First-principles data

| compound | symmetry | system | method | remark | result |
|---|---|---|---|---|---|
| low-cristobalite SiO₂ (101) facet terminated by single silanols at 4.9/nm² | - | N atom (in C6H18N3Si; bonded to 2 C and Si; one of 2 alike) of the adsorbed product of the step O-H* + SiH(NMe2)3 → O-Si(NMe2)3* + H2, at a coverage of 0.61/nm² | r2SCAN ΔSCF on r2SCAN+rVV10 geometries | not checked against measurements; the product may have lower forms | core-level N 1s binding-energy shift (relative to N bonded to 2 C and Si in gaseous SiH(NMe2)3) 0.23 eV; initial-state part of the N 1s shift (relative to N bonded to 2 C and Si in gaseous SiH(NMe2)3) 0.72 eV; final-state (screening) part of the N 1s shift (relative to N bonded to 2 C and Si in gaseous SiH(NMe2)3) -0.49 eV |
| m-hafnium oxide | - | N(O)–Hᵢ, charge +2, on the O site with 3 Hf at 2.04 to 2.14 Å, atom: N with 1 H at 1.02 Å, 1 O at 1.49 Å and 2 Hf at 2.17 to 2.27 Å, part of the defect | HSE06 ΔSCF on r2SCAN geometries | such values missed their lab check | core-level N 1s binding-energy shift (relative to N on O's site at charge -1) 4.82 eV |
| Si₃N₄/Si(001) | - | N atom (bonded to 4 Si at 1.78 to 1.98 Å; 3.0 Å from the defect's centre; 1.8 Å into the amorphous Si3N4 from the interface) at an N vacancy (charge 0; spin moment 1 μB; 3.3 Å into the amorphous Si3N4 from the interface) in a stack | HSE06 ΔSCF | atoms' shifts narrowly missed their lab check; one small model of the interface; the mean of any spin-split line | core-level N 1s binding-energy shift (relative to the same atom without the defect) -0.12 eV |
| germanium | - | N(Ge)–Si(Ge), at the measured lattice, charge -1, atom: N with 1 Si at 1.77 Å and 2 Ge at 1.97 to 1.98 Å, part of the defect | r2SCAN ΔSCF | such values missed their lab check; one k-point can split like atoms by about 0.3 eV | core-level N 1s binding-energy shift (relative to N on Ge's site at charge -1) 0.16 eV; initial-state part of the N 1s shift (relative to N on Ge's site at charge -1) 0.02 eV; final-state (screening) part of the N 1s shift (relative to N on Ge's site at charge -1) 0.14 eV |
| zircon-type hafnium silicate | - | N(O)–Hᵢ, charge 0, atom: N with 1 H at 1.03 Å, 1 Si at 1.70 Å and 2 Hf at 2.17 to 2.29 Å, part of the defect | r2SCAN ΔSCF | such values missed their lab check | core-level N 1s binding-energy shift (relative to N on O's site at charge -1) 2.26 eV; initial-state part of the N 1s shift (relative to N on O's site at charge -1) 1.72 eV; final-state (screening) part of the N 1s shift (relative to N on O's site at charge -1) 0.54 eV |
| 4H-SiC | P63mc | interstitial C next to interstitial N, 4H polytype, charge +1, on the Si site with 4 C at 1.89 to 1.90 Å and the C site with 4 Si at 1.88 to 1.90 Å, atom: N with 1 C at 1.43 Å and 3 Si at 1.82 to 1.89 Å, part of the defect | r2SCAN ΔSCF | such values missed their lab check | core-level N 1s binding-energy shift (relative to N on C's site at charge +1) 0.06 eV; initial-state part of the N 1s shift (relative to N on C's site at charge +1) -0.24 eV; final-state (screening) part of the N 1s shift (relative to N on C's site at charge +1) 0.30 eV |
| bare TiN(100) | - | N atom (bonded to N, and to Ti of the surface) of intact adsorbed N2, coverage 0.86 per nm² | RPBE ΔSCF on r2SCAN+rVV10 geometries | not checked against measurements | core-level N 1s binding-energy shift (relative to N bonded to N in gaseous N2, after adding the adsorbate-free surface's work function) -7.07 eV |
| Al₀.₂₅Ga₀.₇₅N(0001)–Al₂O₃ interface structure | - | N atom (bonded to 1 Al at 1.91 Å and 3 Ga at 1.94 to 1.97 Å; 3.2 Å from the defect's centre; 6.1 Å into the Al0.25Ga0.75N from the interface at the N face (000-1) of Al0.25Ga0.75N) at an N vacancy (charge +1; 6.1 Å into the Al0.25Ga0.75N from the interface at the N face (000-1) of Al0.25Ga0.75N) in a stack | HSE06 ΔSCF | atoms' shifts narrowly missed their lab check; one small model of the interface; the glass has partly ordered | core-level N 1s binding-energy shift (relative to the same atom without the defect) 0.43 eV |